Calculations on rutile titania (No. 136) with r²SCAN yield a Wulff shape elongation of 1.61, a flatness of the Wulff construction of 1, a percentage of total facet area from the dominant form in the equilibrium morphology of 46 %, a surface energy weighted by Wulff facet area fractions of 0.976 J m⁻², a nanoparticle formation energy (size 5 nm) of -3.229 eV per atom and a degree of sphericity of the equilibrium crystal habit of 0.91. Measurements on TiO2 (P42/mnm) find a mean surface energy of 2.2 J/m² (rutile, anhydrous surface).

Calculations on Y₃MgZn₄ (No. 166) with r²SCAN+rVV10 yield a Wulff shape elongation of 1, a flatness of the Wulff construction of 1.043, a surface energy weighted by Wulff facet area fractions of 1.34 J m⁻², a nanoparticle formation energy (size 5 nm) of -0.125 eV per atom and a degree of sphericity of the equilibrium crystal habit of 0.97.

Calculations on Ca₃Cu₃Ga₈ (No. 71) with r²SCAN+rVV10 yield a Wulff shape elongation of 1.04, a flatness of the Wulff construction of 1.002, a percentage of total facet area from the dominant form in the equilibrium morphology of 33 %, a surface energy weighted by Wulff facet area fractions of 1.19 J m⁻², a nanoparticle formation energy (size 5 nm) of -0.260 eV per atom and a degree of sphericity of the equilibrium crystal habit of 0.96.

With r²SCAN+rVV10, we obtain for BaSn₂ (No. 164) a Wulff shape elongation of 1.08, a flatness of the Wulff construction of 1, a percentage of total facet area from the dominant form in the equilibrium morphology of 34 %, a surface energy weighted by Wulff facet area fractions of 0.642 J m⁻², a nanoparticle formation energy (size 5 nm) of -0.549 eV per atom and a degree of sphericity of the equilibrium crystal habit of 0.95.

With r²SCAN+rVV10, we obtain for Sc₂SbI₂ (No. 166) a Wulff shape elongation of 1, a flatness of the Wulff construction of 4.07, a percentage of total facet area from the dominant form in the equilibrium morphology of 64 %, a surface energy weighted by Wulff facet area fractions of 0.26 J m⁻², a nanoparticle formation energy (size 5 nm) of -1.203 eV per atom and a degree of sphericity of the equilibrium crystal habit of 0.67.

Calculations on Mg2Al2S5 (P-3m1) with r²SCAN+rVV10 yield a Wulff shape elongation of 1, a flatness of the Wulff construction of 5.09, a percentage of total facet area from the dominant form in the equilibrium morphology of 74 %, a surface energy weighted by Wulff facet area fractions of 0.28 J m⁻², a nanoparticle formation energy (size 5 nm) of -1.386 eV per atom and a degree of sphericity of the equilibrium crystal habit of 0.60.

Calculations on Er2CuGa3 (P3m1) with r²SCAN yield a Wulff shape elongation of 1, a flatness of the Wulff construction of 1.186, a percentage of total facet area from the dominant form in the equilibrium morphology of 32 %, a surface energy weighted by Wulff facet area fractions of 1.40 J m⁻², a nanoparticle formation energy (size 5 nm) of -0.468 eV per atom and a degree of sphericity of the equilibrium crystal habit of 0.95.

Calculations on Ta₈Os (No. 139) with r²SCAN yield a Wulff shape elongation of 1, a flatness of the Wulff construction of 1, a surface energy weighted by Wulff facet area fractions of 2.818 J m⁻², a nanoparticle formation energy (size 5 nm) of 0.226 eV per atom and a degree of sphericity of the equilibrium crystal habit of 0.96.

With r²SCAN, we obtain for Zr₂Nb₂C₃ (No. 12) a Wulff shape elongation of 1.02, a flatness of the Wulff construction of 1.05, a percentage of total facet area from the dominant form in the equilibrium morphology of 58 %, a surface energy weighted by Wulff facet area fractions of 2.142 J m⁻², a nanoparticle formation energy (size 5 nm) of -0.576 eV per atom and a degree of sphericity of the equilibrium crystal habit of 0.85.

Calculations on Hf4SiC2 (Cmcm) with r²SCAN yield a Wulff shape elongation of 1.1, a flatness of the Wulff construction of 1.03, a percentage of total facet area from the dominant form in the equilibrium morphology of 53 %, a surface energy weighted by Wulff facet area fractions of 2.081 J m⁻², a nanoparticle formation energy (size 5 nm) of -0.625 eV per atom and a degree of sphericity of the equilibrium crystal habit of 0.89.

With r²SCAN, we obtain for MnCu₈ (No. 139) a Wulff shape elongation of 1, a flatness of the Wulff construction of 1.01, a surface energy weighted by Wulff facet area fractions of 1.605 J m⁻², a nanoparticle formation energy (size 5 nm) of 0.152 eV per atom and a degree of sphericity of the equilibrium crystal habit of 0.94.

Calculations on Hg4BeSe5 (I-4) with r²SCAN+rVV10 yield a Wulff shape elongation of 1.157, a flatness of the Wulff construction of 1, a percentage of total facet area from the dominant form in the equilibrium morphology of 56 %, a surface energy weighted by Wulff facet area fractions of 0.35 J m⁻², a nanoparticle formation energy (size 5 nm) of -0.283 eV per atom and a degree of sphericity of the equilibrium crystal habit of 0.92.